DFT results

Calculations on CoLa3O (Pnma) with r2SCAN meta-GGA yield a magnetic moment per atom of 0.0 μB/atom. With r2SCAN+rVV10, we obtain for ZnCdSb4 (P41) a magnetic moment per atom of 0.0 μB/atom.